Computed values

hexagonal HfRhP in P-62m, no. 189, lattice fixed to that of TaRhP
functional: PBEsol
phonon-limited in-plane resistivity ρab at room temperature: 115.9 micro-ohm cm
phonon-limited electrical resistivity ρc at room temperature: 109.8 micro-ohm cm
λe-ph: 0.538
electron mean free path at room temperature: 2.810 nm

tetragonal ZrPtGe2 in P4/nmm, no. 129
functional: r2SCAN
phonon-limited in-plane resistivity ρab at room temperature: 32.24 micro-ohm cm
phonon-limited electrical resistivity ρc at room temperature: 61.82 micro-ohm cm
λe-ph: 0.702
electron mean free path at room temperature: 4.353 nm

hexagonal Ba2Al3Si in P-6m2, no. 187
functional: r2SCAN
phonon-limited in-plane resistivity ρab at room temperature: 60.56 micro-ohm cm
λe-ph: 0.704
electron mean free path at room temperature: 3.012 nm

tetragonal ScHfO in P4/nmm, no. 129
functional: r2SCAN
phonon-limited in-plane resistivity ρab at room temperature: 82.14 micro-ohm cm
phonon-limited electrical resistivity ρc at room temperature: 80.50 micro-ohm cm
λe-ph: 1.025
electron mean free path at room temperature: 2.148 nm